Simulation summary

r²SCAN ΔSCF gives an In atom (with a share of the trapped electrons; neighbours O at 2.12, 2.15, 2.18, 2.22 and 2.61 Å; nearest metal Ga at 2.61 Å; 3.73 Å from the defect) at interstitial H (charge -1; as a hydroxyl; nearest metals Ga at 2.3 Å, In at 2.4 Å, Ga at 2.6 Å, In at 2.6 Å and In at 3.4 Å) in amorphous ternary oxide containing indium and gallium in a mole ratio of 3 to 1 (remark: not checked against measurements; a learned potential made the glass; it may ionize in a larger cell; metals trap two of the electrons, and in HSE06 such forms are almost never as stable as charge +1; without the cell's charged background, about 0.2 eV higher per unit of positive charge) a core-level In 3d binding-energy shift (relative to its element's mean in the defect-free film) of -0.60 eV.
r²SCAN ΔSCF gives an In atom (neighbours O at 2.02, 2.07, 2.10, 2.20 and 2.30 Å; nearest metal Ga at 3.01 Å; 2.72 Å from the defect) at an O vacancy (charge +2; the missing O was bonded to 3 In and 1 Ga; nearest metals Ga at 2.3 Å, In at 2.3 Å, In at 2.4 Å, In at 2.7 Å and Ga at 2.9 Å) in amorphous In-Ga oxide (In:Ga = 1:2) (remark: not checked against measurements; a learned potential made the glass; without the cell's charged background, about 0.2 eV higher per unit of positive charge) a core-level In 3d binding-energy shift (relative to its element's mean in the defect-free film) of 0.05 eV.
LAK ΔSCF on r²SCAN geometries gives an In atom (with a share of the trapped electrons; neighbours O at 2.07, 2.15, 2.23 and 2.28 Å; nearest metal In at 2.83 Å; 3.31 Å from the defect) at interstitial H (charge -1; as a hydroxyl; nearest metals In at 2.6 Å, In at 3.0 Å, In at 3.0 Å, In at 3.3 Å and In at 3.3 Å) in amorphous ternary oxide containing indium and zinc in a mole ratio of 5 to 1 (remark: not checked against measurements; a learned potential made the glass; the structure isn't a minimum in HSE06; it may ionize in a larger cell; metals trap two of the electrons, and in HSE06 such forms are almost never as stable as charge +1; includes a lasting rearrangement of the glass; without the cell's charged background, about 0.2 eV higher per unit of positive charge) a core-level In 3d binding-energy shift (relative to its element's mean in the defect-free film) of -0.29 eV.
r²SCAN ΔSCF gives an In atom (with a share of the trapped electrons; neighbours O at 2.11, 2.16, 2.23 and 2.54 Å; nearest metal In at 2.87 Å; 1.7 Å from the defect) at an O vacancy (charge 0; the missing O was bonded to 3 In; nearest metals In at 1.7 Å, In at 2.1 Å, In at 3.4 Å, In at 3.6 Å and In at 3.8 Å) in amorphous ternary oxide containing indium and zinc in a mole ratio of 2 to 1 (remark: not checked against measurements; a learned potential made the glass; it may ionize in a larger cell) a core-level In 3d binding-energy shift (relative to its element's mean in the defect-free film) of -0.51 eV.
HSE06 ΔSCF on r²SCAN geometries gives an In atom (with a share of the trapped electrons; neighbours O at 2.15, 2.20, 2.24, 2.27 and 2.44 Å; nearest metal In at 2.93 Å; 1.95 Å from the defect) at an O vacancy (charge 0; the missing O was bonded to 3 In and 1 Zn; nearest metals In at 2.0 Å, In at 2.1 Å, Zn at 2.5 Å, In at 2.7 Å and Zn at 2.9 Å) in amorphous InGaZnO_x (In/Ga/Zn molar ratio 3/1/1) (remark: not checked against measurements; a learned potential made the glass; it may ionize in a larger cell) a core-level In 3d binding-energy shift (relative to its element's mean in the defect-free film) of -0.70 eV.
LAK ΔSCF on r²SCAN geometries gives an In atom (with a share of the trapped electrons; neighbours O at 2.13, 2.20, 2.22 and 2.29 Å; nearest metal In at 2.85 Å; 2.49 Å from the defect) at interstitial H (charge -1; as a hydroxyl; nearest metals Zn at 2.5 Å, In at 2.5 Å, Zn at 2.6 Å, In at 2.7 Å and Zn at 2.7 Å) in amorphous In-Zn oxide (In:Zn = 1:3) (remark: not checked against measurements; a learned potential made the glass; it may ionize in a larger cell; metals trap two of the electrons, and in HSE06 such forms are almost never as stable as charge +1; without the cell's charged background, about 0.2 eV higher per unit of positive charge) a core-level In 3d binding-energy shift (relative to its element's mean in the defect-free film) of -0.46 eV.
LAK ΔSCF on r²SCAN geometries gives an In atom (neighbours O at 2.09, 2.11, 2.19, 2.25, 2.26 and 2.37 Å; nearest metal Zn at 3.05 Å; 3.0 Å from the defect) at interstitial H (charge +1; as a hydroxyl; nearest metals Zn at 2.5 Å, In at 2.8 Å, In at 2.9 Å, In at 2.9 Å and In at 3.0 Å) in amorphous In-Ga-Zn oxide (In:Ga:Zn = 10:1:1) (remark: not checked against measurements; a learned potential made the glass; without the cell's charged background, about 0.2 eV higher per unit of positive charge) a core-level In 3d binding-energy shift (relative to its element's mean in the defect-free film) of -0.04 eV.
LAK ΔSCF on r²SCAN geometries gives an In atom (neighbours O at 2.14, 2.14, 2.15, 2.19 and 2.22 Å; H at 2.06 Å; nearest metal In at 3.19 Å; 2.06 Å from the defect) at an O vacancy holding one H (charge +1; as H on metal; the missing O was bonded to 3 In; nearest metals In at 2.1 Å, In at 2.2 Å, In at 2.2 Å, In at 3.0 Å and In at 3.5 Å) in amorphous InGaZnO_x (In/Ga/Zn molar ratio 4/1/1) (remark: not checked against measurements; a learned potential made the glass; without the cell's charged background, about 0.2 eV higher per unit of positive charge) a core-level In 3d binding-energy shift (relative to its element's mean in the defect-free film) of 0.29 eV.